Calculations on AlIn₂Mg₃P₃Se₂S in Pmn2₁ with DFT-HSE06 yield a hole Fermi surface complexity factor (HSE06) of 3.1, a smallest principal hole effective mass (HSE06) of 0.17 m₀, a minimum same-k energy spacing between the topmost valence band and the next near the valence band maximum in HSE06 of 0.21 eV, an assured Nv*K* for holes (HSE06) of 3.1 and an assured HSE06 hole DOS effective mass of 0.85 m₀.

With DFT-HSE06, we obtain for CdGa2P4H4 in I-4 a hole Fermi surface complexity factor (HSE06) of 1.1, a smallest principal hole effective mass (HSE06) of 0.78 m₀, a maximum effective mass of holes over all directions with the HSE06 hybrid functional of 0.86 m₀, a minimum same-k energy spacing between the topmost valence band and the next near the valence band maximum in HSE06 of 0.05 eV, an assured Nv*K* for holes (HSE06) of 1.1 and an assured HSE06 hole DOS effective mass of 0.88 m₀.

Calculations on BeCdSe₂ in Cc with DFT-HSE06 yield a hole Fermi surface complexity factor (HSE06) of 1.0, a smallest principal hole effective mass (HSE06) of 0.49 m₀, a maximum effective mass of holes over all directions with the HSE06 hybrid functional of 1.17 m₀, a minimum same-k energy spacing between the topmost valence band and the next near the valence band maximum in HSE06 of 0.03 eV, an assured Nv*K* for holes (HSE06) of 1.0 and an assured HSE06 hole DOS effective mass of 0.73 m₀.

Calculations on PbI2 in Pnnm with DFT-HSE06 yield a hole Fermi surface complexity factor (HSE06) of 2.1, a smallest principal hole effective mass (HSE06) of 0.69 m₀, a maximum effective mass of holes over all directions with the HSE06 hybrid functional of 1.07 m₀, a minimum same-k energy spacing between the topmost valence band and the next near the valence band maximum in HSE06 of 0.44 eV, an assured Nv*K* for holes (HSE06) of 2.0 and an assured HSE06 hole DOS effective mass of 1.31 m₀.

Calculations on Zn3N2 in Ia-3 with DFT-HSE06 yield a hole Fermi surface complexity factor (HSE06) of 2.8, a smallest principal hole effective mass (HSE06) of 1.09 m₀, a maximum effective mass of holes over all directions with the HSE06 hybrid functional of 1.09 m₀, a minimum same-k energy spacing between the topmost valence band and the next near the valence band maximum in HSE06 of 0.01 eV, an assured Nv*K* for holes (HSE06) of 2.8 and an assured HSE06 hole DOS effective mass of 2.18 m₀.

Calculations on AlZn₂AgTe₄ in I4̄2m with DFT-HSE06 yield a hole Fermi surface complexity factor (HSE06) of 1.0, a smallest principal hole effective mass (HSE06) of 0.45 m₀, a maximum effective mass of holes over all directions with the HSE06 hybrid functional of 0.56 m₀, a minimum same-k energy spacing between the topmost valence band and the next near the valence band maximum in HSE06 of 0.00 eV, an assured Nv*K* for holes (HSE06) of 1.0 and an assured HSE06 hole DOS effective mass of 0.53 m₀.

With DFT-HSE06, we obtain for BeCdTe₂ in I4̄2d a hole Fermi surface complexity factor (HSE06) of 1.2, a smallest principal hole effective mass (HSE06) of 0.45 m₀, a maximum effective mass of holes over all directions with the HSE06 hybrid functional of 0.51 m₀, a minimum same-k energy spacing between the topmost valence band and the next near the valence band maximum in HSE06 of 0.01 eV, an assured Nv*K* for holes (HSE06) of 1.2 and an assured HSE06 hole DOS effective mass of 0.54 m₀.

Calculations on BeZnS₂ in Pna2₁ with DFT-HSE06 yield a hole Fermi surface complexity factor (HSE06) of 0.9, a smallest principal hole effective mass (HSE06) of 0.85 m₀, a maximum effective mass of holes over all directions with the HSE06 hybrid functional of 1.47 m₀, a minimum same-k energy spacing between the topmost valence band and the next near the valence band maximum in HSE06 of 0.04 eV, an assured Nv*K* for holes (HSE06) of 0.9 and an assured HSE06 hole DOS effective mass of 1.01 m₀.

Calculations on PbBaS₂ in R3̄m with DFT-HSE06 yield a hole Fermi surface complexity factor (HSE06) of 1.6, a smallest principal hole effective mass (HSE06) of 0.54 m₀, a maximum effective mass of holes over all directions with the HSE06 hybrid functional of 0.62 m₀, a minimum same-k energy spacing between the topmost valence band and the next near the valence band maximum in HSE06 of 0.75 eV, an assured Nv*K* for holes (HSE06) of 0.9 and an assured HSE06 hole DOS effective mass of 0.43 m₀.

Calculations on GaAgSi₃H₂Br₂Cl in C2/m with DFT-HSE06 yield a hole Fermi surface complexity factor (HSE06) of 3.2, a smallest principal hole effective mass (HSE06) of 0.35 m₀, a minimum same-k energy spacing between the topmost valence band and the next near the valence band maximum in HSE06 of 0.03 eV, an assured Nv*K* for holes (HSE06) of 3.2 and an assured HSE06 hole DOS effective mass of 1.21 m₀.

With DFT-HSE06, we obtain for MgAs₂ in I4₁22 a hole Fermi surface complexity factor (HSE06) of 1.0, a smallest principal hole effective mass (HSE06) of 0.23 m₀, a maximum effective mass of holes over all directions with the HSE06 hybrid functional of 0.69 m₀, a minimum same-k energy spacing between the topmost valence band and the next near the valence band maximum in HSE06 of 0.51 eV, an assured Nv*K* for holes (HSE06) of 1.0 and an assured HSE06 hole DOS effective mass of 0.42 m₀.

Calculations on CuHg2AlTe4 in Pmn21 with DFT-HSE06 yield a hole Fermi surface complexity factor (HSE06) of 0.9, a smallest principal hole effective mass (HSE06) of 0.24 m₀, a maximum effective mass of holes over all directions with the HSE06 hybrid functional of 0.87 m₀, a minimum same-k energy spacing between the topmost valence band and the next near the valence band maximum in HSE06 of 0.04 eV, an assured Nv*K* for holes (HSE06) of 0.9 and an assured HSE06 hole DOS effective mass of 0.37 m₀.

Calculations on defect chalcopyrite Al₂CdTe₄ in I4̄ with DFT-HSE06 yield a hole Fermi surface complexity factor (HSE06) of 0.8, a smallest principal hole effective mass (HSE06) of 0.65 m₀, a maximum effective mass of holes over all directions with the HSE06 hybrid functional of 0.77 m₀, a minimum same-k energy spacing between the topmost valence band and the next near the valence band maximum in HSE06 of 0.06 eV, an assured Nv*K* for holes (HSE06) of 0.8 and an assured HSE06 hole DOS effective mass of 0.58 m₀.

Calculations on InMg₂PSe₂ in Imm2 with DFT-HSE06 yield a hole Fermi surface complexity factor (HSE06) of 1.9, a smallest principal hole effective mass (HSE06) of 0.72 m₀, a maximum effective mass of holes over all directions with the HSE06 hybrid functional of 1.47 m₀, a minimum same-k energy spacing between the topmost valence band and the next near the valence band maximum in HSE06 of 0.04 eV, an assured Nv*K* for holes (HSE06) of 1.9 and an assured HSE06 hole DOS effective mass of 1.43 m₀.

With DFT-HSE06, we obtain for SrPbS2 in R-3m a hole Fermi surface complexity factor (HSE06) of 0.9, a smallest principal hole effective mass (HSE06) of 0.39 m₀, a maximum effective mass of holes over all directions with the HSE06 hybrid functional of 0.41 m₀, a minimum same-k energy spacing between the topmost valence band and the next near the valence band maximum in HSE06 of 1.02 eV, an assured Nv*K* for holes (HSE06) of 0.9 and an assured HSE06 hole DOS effective mass of 0.38 m₀.